Calculated properties

formula	symmetry	case	method	remark	isotropic component of the ⁵⁷Fe A tensor [MHz]	anisotropic ⁵⁷Fe hyperfine coupling constant b (A∥ = a + 2b) [MHz]
alpha-gallium nitride	-	Li_i-Fe_Ga associate, charge +1, spin 5/2, about Cs symmetry, nucleus: Fe with 4 N at 1.96 to 1.99 Å, part of the defect and with the most spin	DD-PBE0 on HSE06 geometries	transition-metal guests' couplings missed their lab check; the orbital term is left out, and may be large	-14.8	0.05
β-Ga2O3	C2/m	Be on Ga's site next to Fe on Ga's site, charge -1, spin 5/2, on the Ga site with 4 O at a mean 1.84 Å and the Ga site with 6 O at a mean 2.00 Å, about C1 symmetry, nucleus: Fe with 6 O at 1.91 to 2.26 Å, part of the defect and with the most spin	HSE06	transition-metal guests' couplings missed their lab check; the orbital term is left out, and may be large	-20.5	0.11